DFT results

[r²SCAN ΔSCF on r²SCAN+rVV10 geometries] dried amorphous SiO2, with strained, exposed Si and 1.4 free OH per nm², O atom (in C5H9O2; bonded to C, and to Si of the surface) of reacted tBuCOOH (split into C5H9O2 (on Si) and H (on O)), coverage 0.69 per nm² (remark: its lab check passed, but had no case like this; one small patch, and a learned potential made the glass; the surface is metastable, as it has a lower form; other products may be lower): core-level O 1s binding energy (from the vacuum level of the adsorbate-free surface, calibrated to one measured line) = 539.02 eV, core-level O 1s binding-energy shift (relative to the substrate's own line) = 0.86 eV, initial-state part of the O 1s shift (relative to the substrate's own line) = 0.97 eV, final-state (screening) part of the O 1s shift (relative to the substrate's own line) = -0.11 eV